Simulation summary

We ran MACE-MPA-0 (machine-learned potential) on La3YO4Cl4 in I4mm and found that its C44 is 6.02 GPa and its polycrystalline Poisson's ratio ν (Hill average) is 0.365.